- elemental silicon-I, chlorine at a substitutional site (ClSi), defect charge +2, electron spin 1/2, point symmetry close to C_2v: r2SCAN on HSE06 geometries total net spin on chlorine atoms 0.06 electrons, total net spin on silicon atoms 0.94 electrons